Simulation summary

When SrBa2PbTe4 in P2/m is calculated with DFT-PBEsol (remark: doubtful), the effective mass of electrons is 0.39 m₀.